Computed values

With ωB97M-V//ωB97X-D3(BJ), we obtain for the gas-phase dissociative electron attachment e⁻ + CoCp2 → CoCp + Cp⁻ (remark: not checked against measurements; a ground state's spin is unsure) a 0 K thermochemical threshold energy of 1.73 eV.
Calculations on dissociative ionization of gaseous BH$_3$(AsH$_3$) into BH$_2$(AsH$_3$) + H⁺ + 2 e⁻ by electron impact with CCSD(T)//ωB97X-D3(BJ) (remark: not checked against measurements) yield a 0 K thermochemical threshold energy of 17.64 eV.